According to r2SCAN+rVV10, HfCoPdSn (F-43m) has a shear modulus of 55 GPa and a Young's modulus of 147 GPa. At the r2SCAN+rVV10 level, TlCaCd4O(OH)6F5 (Pm) shows a shear modulus of 28 GPa and a Young's modulus of 77 GPa.